Calculated properties

formula	symmetry	case	theory	remark	result
amorphous multicomponent oxide with In, Ga and Zn cations in a mole ratio of 2:1:1	-	Zn atom (bonded to 4 O; 2.68 Å from the defect) at interstitial H (charge -1; as H on metal; nearest metals In at 1.8 Å, Ga at 2.6 Å, Zn at 2.7 Å, Zn at 2.7 Å and In at 2.7 Å)	r2SCAN meta-GGA	not checked against measurements; a learned potential made the glass; usually not the lowest form at this charge; includes a lasting rearrangement of the glass; without the cell's charged background, about 0.2 eV higher per unit of positive charge; with the core hole its sign may differ	initial-state Zn 1s binding-energy shift (relative to its element's mean in the defect-free film) -0.26 eV; initial-state Zn 1s binding-energy shift (relative to the same atom without the defect) -0.13 eV
Cu self-adatom on Cu(111) with 25 at.% Mn in the outermost layer	-	-	transition-state theory on r²SCAN+rVV10 with PBEsol's prefactor	not checked against measurements; the added element's arrangement is assumed	rate per path of hopping in the easiest direction (25 °C) 250000 s⁻¹; rate per path of hopping in the easiest direction (100 °C) 6.2e+06 s⁻¹; rate per path of hopping in the easiest direction (250 °C) 2.4e+08 s⁻¹; rate per path of hopping in the easiest direction (400 °C) 1.8e+09 s⁻¹
ruthenium metal (Ru)	Fm-3m, No. 225	Cr substituting for Ru at the (111) coherent twin boundary	r2SCAN meta-GGA	-	magnetic moment of Cr (on the site nearest the fault plane) 1.90 μB; magnetic moment of Cr (far from the fault) 2.29 μB
Pca2_1 ZrO2 (001) slab in vacuum (2 cation layers)	-	polarized along c, with OH⁻ and H⁺ bound to the positive and negative surfaces respectively, each at a coverage of 1 per 27 Å²	one-shot HSE06 on r²SCAN+rVV10 orbitals and geometries	not checked against measurements; it may have no barrier to the lower form; sensitive to the arrangement of H; only metastable; the k-mesh can miss a band edge	ionisation energy (polarization's positive face) 7.50 eV; ionisation energy (polarization's negative face) 7.20 eV; electron affinity (polarization's positive face) 2.30 eV; electron affinity (polarization's negative face) 2.01 eV; calculated band gap (counting any surface states) 5.20 eV
gas-phase ion-pair formation e⁻ + Ta(NtBu)Br2 → Ta(NtBu)Br⁺ + Br⁻ + e⁻	-	-	ωB97M-V//ωB97X-D3(BJ)	not checked against measurements	thermochemical threshold energy at 0 K 8.25 eV
LiPtIn2	Fm-3m	-	RPBE	-	lattice constant a 6.688 Å
amorphous multicomponent oxide with In, Ga and Zn cations in a mole ratio of 5:1:3	-	O atom (bonded to 1 In, 1 Ga and 2 Zn; 3.75 Å from the defect) at interstitial H (charge -1; as a hydroxyl; nearest metals Ga at 2.4 Å, Ga at 2.6 Å, Zn at 2.6 Å, In at 2.7 Å and In at 2.8 Å)	r2SCAN meta-GGA	such values missed their lab check; a learned potential made the glass; it may ionize in a larger cell; metals trap two of the electrons, and in HSE06 such forms are almost never as stable as charge +1; includes a lasting rearrangement of the glass	quadrupole coupling C_Q of ¹⁷O -2.49 MHz; field-gradient asymmetry η 0.51
oxygen vacancy near the a-HfO2/a-SiO2 interface	-	5.5 Å into the amorphous HfO2 from interface 1, site bonded to 3 Hf, EF at the VBM of amorphous HfO2, vs. O2 molecules	r2SCAN meta-GGA	one site in one model; not checked against measurements	formation energy (charge +1) 3.00 eV; formation energy (charge 0) 6.61 eV
oxygen interstitial defect in a-In-Ga-O, In/Ga = 2/1	-	site optimized at q = 0 to a peroxide unit, with In neighbors 2.10 and 2.12 Å from one O and 2.27 and 2.33 Å from the other	r2SCAN meta-GGA	a learned potential made the glass; not checked against measurements, and a related check on crystals missed; one site in one model	transition level above valence band (0/-2) 0.87 eV
clean m-HfO2(001)	-	etch step CCl4(g) → CCl3 (near the surface, with no covalent bond to it) + Cl (on 2 Hf), where the CCl3 is held as a cation (CCl4 breaking its C-Cl bond), 1.06 nm² slab cell	RPBE//r²SCAN+rVV10	not checked against measurements; the product is barely a minimum; the surface is metastable, as it has a lower form	reaction energy (from the separated reactants to the product) 1.11 eV
P42/nmc tetragonal HfO2, Dy on 18.8% of cation sites, compensating O vacancies on 4.69% of O sites	-	fully relaxed Hf26Dy6O61 supercell, one special quasi-random structure	DFT (PBEsol)	the same calculation in r2SCAN+rVV10 missed its lab check; the polar phase is strongly distorted; the tetragonal cell is distorted, and is tetragonal only on average; nearer to cubic than to tetragonal	energy relative to the polar Pca21 phase -49.7 meV per formula unit
gaseous BCl2(O2CH)	-	name: dichloro(formato)borane	ωB97X-D3(BJ)	-	O-B-O angle 49 degrees
first transition state in the aqueous cleavage of the Si-O bond of Si(OSiH3)2(CH3)-OSiH3 (a cluster model of a low-k organosilicate) by HF2⁻ with NH4⁺	-	3 further explicit waters, etchant at 1 mol/L, its parts already together, associative path; at this point: Si-F forms	ωB97M-V/SMD//B3LYP-D4	-	Si-O Wiberg bond order (bond to the leaving group) 0.58; intrinsic atomic orbital charge on the central Si 1.78 e; intrinsic atomic orbital charge on the leaving O -1.01 e; Si-F Wiberg bond order (forming bond) 0.23
amorphous In-Ga-O with In:Ga = 1:1	-	Ga atom (bonded to 4 O at 1.82 to 1.89 Å) (the higher in coupling of 2 such), pristine structure from quench run 1	r2SCAN meta-GGA	such values missed their lab check; a learned potential made the glass	quadrupole coupling C_Q of ⁷¹Ga 13.5 MHz; field-gradient asymmetry η 0.55
reaction MoH2Cp2* → MoHCp2* + H* on Si-terminated tetragonal MoSi2(112) precovered with 15.7 Si per nm²	-	slab cell with a surface area of 1.65 nm²	harmonic transition-state theory on optB88-vdW//rev-vdW-DF2	the same calculation in rev-vdW-DF2 missed its lab check on clean surfaces' barriers; the barrier may be far too high, as the path may not begin at the reactant's lowest pose; the search may have missed a lower arrangement of the layer; the layer is metastable; may be too fast, as any rise to the separated fragments isn't counted	log10 of the reaction probability per collision from the gas (300 °C) 0.0
amorphous In-Zn oxide (In:Zn = 2:1)	-	Zn atom (bonded to 4 O; 3.32 Å from the defect) at interstitial H (charge -1; as H on metal; nearest metals Zn at 1.6 Å, Zn at 1.7 Å, In at 3.0 Å, Zn at 3.3 Å and In at 3.4 Å)	r2SCAN meta-GGA	not checked against measurements; a learned potential made the glass; usually not the lowest form at this charge; without the cell's charged background, about 0.2 eV higher per unit of positive charge; with the core hole its sign may differ	initial-state Zn 1s binding-energy shift (relative to its element's mean in the defect-free film) 0.14 eV; initial-state Zn 1s binding-energy shift (relative to the same atom without the defect) 0.03 eV